Task: estimate the r2SCAN meta-GGA result for Ca₅Mo₂Re₆O₃₂ (P1̄, triclinic).
Answer: rigidity modulus 8 GPa and elastic modulus (E) 22 GPa

Task: estimate the r²SCAN+rVV10 result for HgBe₂Te₃ (Cc, monoclinic).
Answer: compression modulus 54 GPa